DFT results

With AM05, we obtain for a neutral antimony-on-scandium antisite (next to 6 Sb) in Sc3Sb2S (P-3m1, No. 164) (pure-element reservoirs, 24-atom supercell) (remark: doubtful: it includes the strain energy of another functional's geometry) an E_form of 3.02 eV. With HSE06, we obtain for neutral hydrogen at an interstitial site in indium gallium nitride (InGaN2) (Pc, No. 7) (pure-element reservoirs, 32-atom supercell) (remark: doubtful: it includes the strain energy of another functional's geometry) an E_form of 1.79 eV.